We ran r2SCANh on ScAl2Ga3As6 (space group P31m) (remark: doubtful: it includes the strain energy of another functional's geometry) and found that its energy relative to the composition-weighted average of AlGaAs₂ and ScGaAs₂ in their P3m1 forms is 5.424 meV per atom.